Computed values

Within RPBE, Re solute at the (10-12)[1-210] symmetrical tilt grain boundary in hcp Ru (areal solute density 1/0.69 nm⁻²) (remark: the same calculation in r2SCAN missed its lab check) is found to have a min E_seg vs. substitutional solute in bulk Ru (E_seg < 0: segregation favored) of -0.05 eV.

tantalum at the coincidence-lattice interface of ruthenium (0001) with the titanium-terminated (111) face of TiN (most open Ru site substituted (one solute per 1.01 nm²), 16:13 commensurate cells, misorientation 13.9°, TiN strains 0.3% and 0.3%) was studied in r2SCAN (remark: not checked against measurements; an idealized interface, with no sites tried inside the TiN), where its E_seg vs. substitutional solute in bulk Ru (E_seg < 0: segregation favored) equals 0.32 eV.